compound & space group & case & theory & remark & work function [eV] & expt. \\
\hline
CuTe & - & free-standing 2D crystal & DFT (PBE) & - & 4.57 & - \\
tetragonal CsSeO₄(001) surface & I4₁/amd, tetragonal & 14.6 Å thick film & DFT (PBEsol) & - & 7.38 & - \\
CuSe & P4/nmm & sheet, 1 layer & PBEsol+D3(BJ)+SOC & - & 5.62 & - \\
kotulskite (PdTe) & - & (112̄0)-oriented surface, 6.3 Å thick film & DFT (LDA) & - & 5.03 & - \\
rock-salt TaC(110) surface & Fm3̄m, cubic & 4.7 Å thick film & DFT (PBEsol) & - & 4.26 & TaC (Fm-3m): work function = 3.8 eV \\
orthorhombic W₃GeSi₅(010) surface & Imm2, orthorhombic & 4.9 Å thick film & DFT (PBE) & - & 4.87 & - \\
Ga2AlAs2Sb & Imm2 & (010) surface, 6.2 Å film & PBEsol+D3(BJ) & doubtful & 4.83 & - \\
hexagonal Ti₃Sn(0001) surface & - & 7.0 Å thick film & DFT (PBEsol) & - & 4.30 & - \\
B2 MgRh(110) surface & - & 4.4 Å thick film & DFT (PBE) & - & 3.87 & - \\
monoclinic Mo₂SeTe₃ & Pm, monoclinic & free-standing 2D crystal, number of layers: 2 & PBE+D3(BJ) & doubtful & 4.40 & - \\
omega-Zr(0001) surface & - & 5.2 Å thick film & DFT (r2SCAN) & - & 3.74 & Zr (P63/mmc): work function = 3.96 eV (photoelectric) \\
rhombohedral AuGaAl(112̄0) surface & R3̄m, rhombohedral & 4.3 Å thick film & DFT (PBE) & - & 4.34 & - \\
CoAgCu2Al6 & P3m1 & (11-20) surface, 6.2 Å film & DFT (PBEsol) & - & 4.60 & - \\
LiAg & - & (001) thin film, ≈9-Å-thick layer & DFT (PBEsol) & - & 3.38 & - \\
tetragonal ZrTiCoSi₂(100) surface & I4̄m2, tetragonal & 7.6 Å thick film & DFT (PBEsol) & - & 4.14 & - \\
CsCl-type AlRu(110) surface & - & 4.2 Å thick film & DFT (PBEsol) & - & 4.79 & - \\
TaMo & - & (010) thin film, ~9 Å slab cut parallel to {110} of the cubic parent structure, with W occupying the outermost Ta sites & DFT (PBEsol) & - & 4.72 & - \\
TiAl2 & Cmcm & (001) surface, 5.6 Å film & DFT (PBE) & - & 4.14 & - \\
cubic HfW(110) surface & Pm3̄m, cubic & 14.0 Å thick film & DFT (PBEsol) & - & 4.44 & - \\
orthorhombic HfZrSi₂(010) surface & Pmc2₁, orthorhombic & 10.6 Å thick film & PW91 & - & 3.90 & - \\
Ba₂GeSi & - & (010) thin film, around 8 Å in thickness, indices relative to the ordered structure's axes, outermost Si exchanged for Sb & PBE+D3(BJ) & - & 3.15 & - \\
tetragonal Cs₅Sr₂Sb₃(100) surface & I4/mmm, tetragonal & 8.8 Å thick film & DFT (PBEsol) & - & 2.14 & - \\
rhombohedral Ba₄HgCdSn₂(101̄0) surface & R3̄m, rhombohedral & 5.2 Å thick film & HSE06+D3(BJ)-ATM & - & 2.34 & - \\
MnFe3 & Cmmm & (010) surface, 6.0 Å film & DFT (r2SCAN) & doubtful & 4.76 & - \\